We ran perturbation theory for the dielectric response (r²SCAN) on ordered Sr0.25Ca0.75O (Cmmm) and found that its electronic dielectric constant used for the polaron calculation is 3.54.

We ran r2SCAN on RbAl(HPO3)2 (P-3m1) and found that its electronic dielectric constant used for the polaron calculation is 2.35.